Simulation summary

When an N atom (in C12H29N3Ta; bonded to 2 C and Ta; one of 2 alike) of the adsorbed product of the step N-H* + Ta(NtBu)(NEt2)3 → N-Ta(NtBu)(NEt2)2* + HNEt2 on β-Si$_3$N$_4$(0001) slab terminated by 6.0 NH$_2$ and 6.0 NH per square nanometer of surface (areal coverage of 0.67 per square nanometer) is calculated with r2SCAN on r2SCAN+rVV10 geometries (remark: the product may have lower forms), the N Bader charge (ground state) is -1.29 e, the Bader charge on N in the core-hole state, including the charge of the hole is -1.19 e, the change in adsorbate Bader electron population from the ground state to the core-hole state (overestimates electron transfer) is 0.15 and the CLS_max − CLS_min for N 1s over like atoms (initial state) is 0.10 eV. We ran r2SCAN on r2SCAN+rVV10 geometries on an N atom (bonded to 2 C and Sn; one of 2 alike) of intact adsorbed Sn(NMe2)4 on hydroxylated monoclinic ZrO2(-111), with 4.5 bridging OH per nm² (coverage 0.75 per nm²) (remark: a bond of the surface opens) and found that its N Bader charge (ground state) is -1.28 e, its Bader charge on N in the core-hole state, including the charge of the hole is -1.19 e, its change in adsorbate Bader electron population from the ground state to the core-hole state (overestimates electron transfer) is 0.14 and its CLS_max − CLS_min for N 1s over like atoms (initial state) is 0.31 eV. When an N atom (bonded to 2 C, and to Ga of the surface) of intact adsorbed pyridine on bare In$_{0.5}$Ga$_{0.5}$As(110) surface (areal coverage of 0.69 per square nanometer) is calculated with r2SCAN on r2SCAN+rVV10 geometries (remark: the alloy is an ordered stand-in; less sure, as electrons probably drifted into a level that the hole pulls down), the Bader charge on N in the core-hole state, including the charge of the hole is -1.25 e and the change in adsorbate Bader electron population from the ground state to the core-hole state (overestimates electron transfer) is 0.46. We ran r²SCAN on an extra N atom in amorphous W36Si14N50 (in one cell, at the most stable site, with nearby atoms Si 1.69, W 1.87, W 2.17 Å away) (remark: a learned potential made the glass) and found that its AIM charge of N is -1.68 e, its approximate partial molar volume of nitrogen (per atom) is 5.8 Å3 and its max. host atom displacement (Si moves most) is 0.35 Å. When a magnesium substitutional on gallium complexed with a scandium substitutional on gallium in wurtzite GaN (charge -1, atom: N with 2 Ga at 1.90 Å, 1 Mg at 2.03 Å and 1 Sc at 2.03 Å, 2.0 Å from the defect) is calculated with r²SCAN, the net Bader charge on N in the ground state is -1.77 e and the change in N Bader charge relative to the perfect crystal is -0.16 e. We ran r2SCAN on r2SCAN+rVV10 geometries on an N atom (bonded to 2 C and Al) of intact adsorbed Al(NMe2)3 on bare CoSi2(111), ending in a Si-Co-Si trilayer (coverage 0.91 per nm²) and found that its N Bader charge (ground state) is -1.49 e. We ran r2SCAN on r2SCAN+rVV10 geometries on an N atom (in C12H31GaN3; bonded to H, 2 C and Ga; donating an H bond to O) of reacted Ga(NEt2)3 (turned into C12H31GaN3 (with H from the slab, on O)) on α-cristobalite SiO2(101) with 4.9 single silanols per nm² (coverage 0.61 per nm²) (remark: other products may be lower) and found that its N Bader charge (ground state) is -1.17 e, its Bader charge on N in the core-hole state, including the charge of the hole is -1.20 e and its change in adsorbate Bader electron population from the ground state to the core-hole state (overestimates electron transfer) is 0.09. We ran r2SCAN on r2SCAN+rVV10 geometries on an N atom (bonded to 2 C and Si, and to Cu of the surface) of intact adsorbed SiH2(NMe2)2 on bare Cu(111) surface (areal coverage of 1.14 per square nanometer) and found that its N Bader charge (ground state) is -1.45 e, its Bader charge on N in the core-hole state, including the charge of the hole is -1.31 e and its change in adsorbate Bader electron population from the ground state to the core-hole state (overestimates electron transfer) is 0.59. When an N atom (bonded to 2 C, and to Al of the surface) of intact adsorbed pyridine on bare amorphous Al2O3 (coverage 0.90 per nm²) is calculated with r2SCAN on r2SCAN+rVV10 geometries (remark: one small patch, and a learned potential made the glass; a bond of the surface opens), the N Bader charge (ground state) is -1.47 e. When a surface N atom (bonded to 3 Al, and to Hf of the adsorbate; level with the adsorbate-free surface's top heavy atom) beside reacted Hf(NEtMe)4 (split into C9H24HfN3 (on Al and N) and C3H8N (on Al)) on bare AlN(10-10) (coverage 0.59 per nm²) is calculated with r2SCAN on r2SCAN+rVV10 geometries (remark: other products may be lower), the N Bader charge (ground state) is -2.19 e and the Bader charge on N in the core-hole state, including the charge of the hole is -1.66 e. When an N atom (bonded to 2 C) of intact adsorbed pyridine on bare diamond(100), with symmetric dimers (2×1) (coverage 0.99 per nm²) is calculated with r2SCAN on r2SCAN+rVV10 geometries (remark: less sure, as electrons probably drifted into a level that the hole pulls down), the Bader charge on N in the core-hole state, including the charge of the hole is -1.13 e and the change in adsorbate Bader electron population from the ground state to the core-hole state (overestimates electron transfer) is 0.47. When an N atom (in C4H13N2OSn; bonded to 2 C and Sn, and to In of the surface) of the adsorbed product of the step O-Sn(NMe2)3* + H2O → O-Sn(NMe2)2(OH)* + HNMe2 (earlier: Sn(NMe2)4 binds at O-H and loses NMe2 as HNMe2) on hydroxylated (111)-oriented slab of bixbyite In$_2$O$_3$ with 3.4 bridged OH groups per nm² (areal coverage of 0.56 per square nanometer) is calculated with r2SCAN on r2SCAN+rVV10 geometries (remark: the product may have lower forms), the N Bader charge (ground state) is -1.22 e, the Bader charge on N in the core-hole state, including the charge of the hole is -1.19 e and the change in adsorbate Bader electron population from the ground state to the core-hole state (overestimates electron transfer) is 0.29.